Calculated properties

Compound; Space group; Method; Result
CaN₆; #11; HSEsol+SOC; electron effective mass m* 1.11 mₑ
MgSbSe₂Br; #12; r2SCAN meta-GGA; "lowest ω_opt(Γ) (< 0 if imaginary) 43.93 1/cm; mean phonon thermal conductivity κph at a temperature of 300 K 1.500 W m⁻¹ K⁻¹; isotopically pure lattice thermal conductivity κ_pure at 300 K, averaged over x, y and z 1.514 W m⁻¹ K⁻¹"